Task: estimate the DFT (PBEsol) result for a (0001) film of In (about 8 Å thick).
Answer: work function 3.98 eV